Computed values

Q: What does GGA-PBEsol give for Pt2Mo-type VNi2 [Immm] (sheared by +3% between the [010] and [100] axes)?
A: The theoretical bandgap energy is 0.00 eV.